DFT results

## H2_ad → 2 H_ad on Mo(110) with a preadsorbed F layer of 7.1 atoms nm⁻², lateral cell area: 1.12 nm²
harmonic transition-state theory on RPBE//rev-vdW-DF2 results
remark: the saddle has no imaginary mode on a rigid slab; the saddle is mainly another motion than the bond's breaking
log10(k_rev/s⁻¹) at 300 °C, per site at unit coverages: 5.4
log10 of the reactive uptake coefficient at 300 °C, excluding site blocking by the layer: -5.0

## second intermediate in the aqueous cleavage of the Si-Ge bond of Si(GeH3)3-GeH3 (a cluster model of SiGe) by F⁻, 3 further explicit waters, etchant at 1 mol/L, associative path; at this point: with the bond broken and a new group on the center
B3LYP-D4/C-PCM results
d(Si–Ge) for the bond to the leaving group: 3.828 Å
length of the new Si-F bond: 1.681 Å
bond angle between the newly attached and departing groups: 178 °

## amorphous SiO2 film surface with an areal OH density of 4.1/nm², reaction O-H* + Mo(cht)(CO)3 → O-Mo(CO)3(cht·H)* (Mo(cht)(CO)3 = tricarbonyl(cycloheptatriene)molybdenum), 10 Pa gas pressure, 1.45 nm² cell
transition-state theory on HSE06-D3(BJ)//r2SCAN+rVV10 results
remark: r2SCAN+rVV10 missed its lab check on sticking probabilities; a lower path may exist; one patch of a glass that a learned potential made; the slab has a lower form
activation energy for reaction out of the adsorbed state from the Arrhenius equation at 250 °C: 1.13 eV
log10 of the rate constant from the adsorbed state in s⁻¹ at 250 °C: 2.9
base-10 logarithm of the reverse rate coefficient in s⁻¹ at 250 °C: 3.2
log10 of the gross forward rate per site in s⁻¹ at 250 °C, not corrected for the reverse reaction: -0.9

## Ag in Fm-3m, free-standing 0.78 nm diameter [110] nanowire, 8 atoms per repeat, 300 K, current along the wire
r²SCAN results
remark: not checked against measurements
ballistic conductance for a Fermi level shift of -0.2 eV: 5.98 G₀
ballistic conductance for a Fermi level shift of -0.1 eV: 6.00 G₀
ballistic conductance for a Fermi level shift of +0.1 eV: 5.73 G₀
ballistic conductance for a Fermi level shift of +0.2 eV: 5.11 G₀